Calculated properties

Q: What does DFT (PBE) give for monoclinic VTiHf2S8 (#6)?
A: The formation energy is -1.14 eV/atom.